Computed values

vdW-DF-cx gives TiPt2S2Se4 (space group P-3m1) (-1% (0001) biaxial strain) a V/N of 20.6 Å³/atom.
optB88-vdW gives Na2PdCl6 (space group R-3) a computed minimum vertical band gap of 1.455 eV.
OFR2 predicts that B2 IrAl (space group Pm-3m) (+1.5% [001] uniaxial strain) has a strain energy Es of 2.171 meV atom⁻¹ and a uniaxial normal stress (compression negative) of 2.103 GPa.
SCAN gives Hf2ZrSnS8 (space group P1) (0.5 GPa) a computed minimum vertical band gap of 1.072 eV.
r²SCAN+SOC predicts that Ru4CuGa5 (space group P4/mmm) has a N(E) within ~0.2 eV of EF of 0.578 states/eV per atom.
r2SCAN predicts that La3Au2 (space group I4/mmm) has a V/N of 28.7 Å³/atom.
vdW-DF2 gives FrAg3S2 (space group P-3m1) (remark: doubtful: it relaxed to a cell whose proportions differ from the given one's by over 8%) a V/N of 34.6 Å³/atom.
LDA gives Ge3Sn2SiN8 (space group Pm) a computed minimum vertical band gap of 1.592 eV.
PBEsol+U predicts that NaBiTi2O6 (space group R3) (remark: doubtful) has an electron effective mass m* of 1.17 m_0.
HSE06 gives TiPtGe (space group P4/nmm) (+2.25% biaxial strain in the (001) plane, other dimensions held) a computed band gap Eg of 0.00 eV.
r²SCAN+D4 gives C12H6N2O2S (space group P21/c) an electron effective mass m* of 5.66 m_0.
r2SCAN predicts that tetragonal MgF2 has a lowest ω_opt(Γ) (< 0 if imaginary) of 84.50 1/cm.
SevenNet-l3i5 (machine-learned potential) predicts that Ba2PVN4 (space group P4mm) has a formation energy per atom of -0.59 eV atom⁻¹.
SOGGA predicts that Mn2CoFe3 (space group Cmmm) has a N(E) within ~0.2 eV of EF of 1.497 states/eV per atom, a near-EF spin polarization of 2.51 % and a largest single-site spin moment (m_max) of 1.043 Bohr magnetons.
sX-LDA gives BaSrSc2F10 (space group C2) a computed band gap Eg of 9.10 eV.
HSE06 predicts that PuO (space group R-3m) (remark: doubtful: the cells may be in different spin or electronic states, so their differences needn't come from the stated change) has a computed band gap Eg of 0.40 eV.
r2SCAN predicts that InGa3PNSb2 (space group Pmm2) has a formation energy per atom of -0.03 eV atom⁻¹.
vdW-DF2 gives LiMgLa2Ru2Si4 (space group C222) (+3% biaxial strain in (001), no Poisson relaxation) a N(E) within ~0.2 eV of EF of 0.881 states/eV per atom, a strain energy Es of 18.21 meV atom⁻¹ and an average in-plane normal stress (+ tensile, − compressive) of 4.481 GPa.
r2SCAN gives LiHg2TlS4 (space group I-42m) a formation energy per atom of -0.53 eV atom⁻¹.
r2SCAN predicts that In2PbZrO6 (space group R3) has an electron effective mass m* of 0.92 m_0.
HSE06 gives Mg2Cd2S3Se (space group Amm2) a V/N of 24.9 Å³/atom.
PBEsol predicts that Zr4IrRhCo2 (space group Amm2) has an a of 4.230 Å, a cell length b of 3.303 Å, a unit-cell parameter c of 19.33 Å, a crystallographic density Dx of 9.563 g cm⁻³ and an average nearest-neighbor distance of 2.689 Å.
r²SCAN+rVV10 gives Hf3RhFe2Al3 (space group P-62m) a N(E) within ~0.2 eV of EF of 0.721 states/eV per atom.
r2SCAN predicts that Ir7Co (space group Fm-3m) has a V/N of 13.9 Å³/atom.
r²SCAN-L predicts that NbZrSe2Te2 (space group Cm) has a computed band gap Eg of 0.00 eV.
HSE06+D3 predicts that GeIF3 (space group Cmc21) (at 3 GPa) has a computed minimum vertical band gap of 3.994 eV.
HSEsol predicts that Ru3CoAl4 (space group I4/mmm) (+1.5% (110) biaxial strain) has a N(E) within ~0.2 eV of EF of 0.378 states/eV per atom.
LAK predicts that LaIrAs (space group I41md) (uniaxially strained by -4.5% along [100], zero transverse strain) (remark: doubtful: the average over energy may be far from the value at the Fermi level itself, and can even change the other way) has a N(E) within ~0.2 eV of EF of 0.498 states/eV per atom.
PET-OMat-S (machine-learned potential) gives Ti2Fe2Rh2InAl (space group P-4m2) a V/N of 14.1 Å³/atom.
M08-HX gives BaSrHfS4 (space group Cmmm) a computed minimum vertical band gap of 3.949 eV.
HSE06 gives LiGe2P3 (space group Imm2) a computed band gap Eg of 0.88 eV.
r2SCAN gives Cr4AlGa (space group P4/nmm) (remark: doubtful: the cells may be in different spin or electronic states, so their differences needn't come from the stated change) an a of 2.939 Å, a unit-cell parameter c of 17.09 Å, a crystallographic density Dx of 6.857 g cm⁻³ and an average nearest-neighbor distance of 2.444 Å.